DFT results

1. Ca2HfVO6 (space group P4/mmm): PBEsol (remark: doubtful) magnetic moment per atom 0.07 μB per atom
2. LaPd2Si2 (space group I4/mmm), +0.75% biaxial strain in the (001) plane: PBE V/N 18.6 A^3/atom
3. C3Hf3N8 (space group Imm2): LDA calculated electronic band gap 0.00 eV
4. Mn6InGaC2 (space group P4/mmm), -3% biaxial strain in the (001) plane: MACE-MPA-0 (machine-learned potential) V/N 11.6 A^3/atom
5. In3N2As (space group P3m1): SevenNet-l3i5 (machine-learned potential) stiffness matrix element C44 20.75 GPa, Hill-averaged Poisson ratio 0.370, empirical Vickers hardness estimate 3.807 GPa, polycrystalline longitudinal sound velocity 4.408 km/s, polycrystalline shear wave velocity 2.002 km/s, θ_D from the mean sound velocity 248.9 K
6. PtNi3Si4 (space group Pm, No. 6), +3% uniaxial deformation along [010]: CHGNet 0.3.0 (machine-learned potential) strain energy 2.026 meV per atom, uniaxial stress (tension positive) 1.989 GPa
7. cubic potassium hexabromostannate(IV) (space group Fm-3m, No. 225), (001) biaxial strain, ε_∥ = +1.6%, ε_⊥ = 0: PBEsol calculated direct band gap 1.109 eV
8. TaWMoSi6 (space group Cm, No. 8), [100]–[010] shear strain: +3%: PBEsol calculated electronic band gap 0.00 eV
9. Ir2Pd (space group I4/mmm, No. 139), -4.5% uniaxial deformation along [001]: PET-MAD-S 1.6 (machine-learned potential) V/N 14.2 A^3/atom
10. Cu (space group Fm-3m), at 2.5 GPa: PBEsol a 3.549 Å, volumetric mass density 9.443 g/cm3, average nearest-neighbor distance 2.510 Å, shortest Cu–X distance (X in the first shell) 2.510 Å, maximum first-shell Cu–neighbour separation r_max 2.510 Å, volume change -1.434 %; vs experiment: Cu (fcc, Fm-3m) at ambient pressure: a = 3.615 Å, density = 8.9 g/cm³
11. Ru2PtNi2Si10 (space group R3m, No. 160): r²SCAN average DOS within approximately ±0.4 eV of the Fermi level 0.286 states/eV per atom
12. YGa3O6 (space group R3, No. 146): RPBE (remark: doubtful: it includes the strain energy of another functional's geometry) formation enthalpy -2.02 eV per atom